Q: What does PET-OMAD-S (machine-learned potential) give for Ag7Cu [#123]?
A: The mean atomic volume is 16.0 Å³/atom.

Task: estimate the v2-sregTM result for PtAl3 (010) [#62] (11.5 Å film).
Answer: calculated energy gap 0.00 eV

Task: estimate the r2SCAN+D3(BJ) result for the Sn_In defect (site 1 of 2) in In3Te4 [#166] (1 in 12).
Answer: a-axis length 4.287 angstrom, mean dopant-site bond length (CN = 6) 3.063 angstrom and change in average atomic volume 0.562 %

Q: What does r2SCAN+rVV10 give for the (10-10) surface of Pd6Ge2As [P-62m] (11.9 Å film)?
A: The E_vac − EF is 4.76 eV.

Q: What does r2SCAN give for the V_Ca^{0} defect in Ca6Mg2N [#225] (36-atom cell)?
A: The mean radial shift ⟨Δr⟩ of the defect's first neighbours (negative if inward) is 0.227 angstrom and the maximum host-atom displacement is 0.227 angstrom.

Q: What does r2SCAN give for Nb4NiGa [P4/mcc]?
A: The D(E) averaged from about 0.4 eV below to about 0.4 eV above EF is 0.792 states/eV per atom.

Task: estimate the sX-LDA result for AgTlI2 (101) [#140] (11.1 Å film).
Answer: calculated energy gap 2.61 eV

Task: estimate the mBEEF result for a neutral In vacancy in Na3AuIn2 [Fd-3m] (24-atom cell).
Answer: D(E) averaged from about 0.4 eV below to about 0.4 eV above EF 0.365 states/eV per atom

Q: What does PBEsol give for the (010) surface of AuAsTe [Cm] (10.0 Å film)?
A: The D(E) averaged from about 0.2 eV below to about 0.2 eV above EF is 0.380 states/eV per atom.

Task: estimate the vdW-DF2 result for In substituting for Zn in Ag4Zn [C2/m] (1 in 7) (remark: doubtful: it includes the strain energy of another functional's geometry).
Answer: substitution energy 0.23 eV

Q: What does rVV10 give for the Zn_Cu defect in CuAu-ordered CuAlSe2 (1 in 8) (remark: doubtful: the moment doesn't fit the electron count, so bands are partly filled on this k-mesh)?
A: The calculated largest energy gap near the Fermi level is 0.629 eV and the calculated occupied-unoccupied gap is 0.000 eV.
Experimentally, undoped CuAlSe2 (chalcopyrite, I-42d) has a band gap of 2.7 eV (direct).

Task: estimate the PET-OMat-S (machine-learned potential) result for Ba5AgZn4 [#123].
Answer: lowest zone-centre optic mode frequency (negative when imaginary) 25.98 cm⁻¹